With HSE06@PBE, we obtain for anhydrite (CaSO4) a theoretical minimum direct band gap of 8.621 eV. Calculations on ZrMo3Te8 in Pm, #6 with rVV10 yield a shortest Mo–X distance (X in the first shell) of 2.741 Å and a distance from molybdenum to the furthest atom in its first coordination sphere of 3.106 Å. Calculations on Hf3NiSi4 in Pm with PBE yield a V/N of 16.4 Å3/atom. Calculations on GaAlPAs in R3m, #160 with LDA yield an electron band mass of 0.12 mₑ. With PBE+D3(BJ), we obtain for In3GaSe3S in P3m1, #156 (at a pressure of 4 GPa) a ΔV/V_0 of -9.563 %. Calculations on a sheet of ZrPtS4 (+1% uniaxial strain in its plane, at right angles to a shortest lattice vector) with LDA yield an E_vac − E_VBM of 6.13 eV. With PBE, we obtain for Zn4SnS6 in Cc, #9 a hole effective mass (harmonic mean over directions) of 0.500 mₑ. With rev-vdW-DF2, we obtain for Ge3Si3N8 in Cc, #9 a theoretical minimum direct band gap of 3.202 eV. With rev-vdW-DF2, we obtain for Mo4SSeTe6 in P3m1, #156 a V/N of 23.6 Å3/atom. Calculations on La2ScAlO6 in I4/m (+3% biaxial strain in the (001) plane) with PBE yield a theoretical minimum direct band gap of 3.847 eV. Calculations on SnSiS2Se2 in C2, #5 (+4.5% (001) biaxial strain, out-of-plane dimension fixed) with PBEsol yield an average nearest-neighbor distance of 2.243 Å, a shortest Sn–X distance (X in the first shell) of 2.460 Å and a distance from tin to the furthest atom in its first coordination sphere of 2.564 Å. With PBE, we obtain for FeNi3Si2 in P-3m1 an a-axis length of 3.895 Å, a unit-cell edge length c of 5.004 Å, a calculated density of 7.276 g/cm^3, an average nearest-neighbor distance of 2.341 Å, a shortest Ni–X distance (X in the first shell) of 2.260 Å and a distance from nickel to the furthest atom in its first coordination sphere of 2.636 Å. Calculations on MnGeN2 in P3m1, #156 (+2% biaxial strain parallel to (0001)) with PBE (remark: not the ground state; doubtful) yield a N(E) within ~0.2 eV of E_F of 0.598 states/eV per atom, a spin polarization around the Fermi energy of 8.46 % and a strain-induced change in total energy of 0.990 meV per atom. Calculations on ZrW4N5 in I4/m, #87 with MACE-MPA-0 (machine-learned potential) (remark: without LO-TO splitting) yield a maximum zone-center phonon frequency (no LO-TO splitting) of 575 cm^-1. Calculations on CaTaFe4 in F-43m (+1% biaxial strain in the (001) plane) with PBEsol yield a magnetic moment per atom of 0.97 μB per atom. With WC, we obtain for Sr2FeO3F in P4/nmm (no spin) (remark: doubtful: it includes the strain energy of another functional's geometry) a total energy with respect to the ferromagnetically initialised solution of 535.5 meV per Fe atom.